{"formula": "MgGeN2", "sg": "R-3m", "xc": "GGA-PBEsol", "direction-averaged hole mass mh (harmonic mean) [m₀]": 0.716, "shear modulus (VRH average) [GPa]": 152.7, "Young's modulus (Voigt–Reuss–Hill average) [GPa]": 364.4, "elastic constant C11 [GPa]": 454.8, "elastic constant C12 [GPa]": 114.2}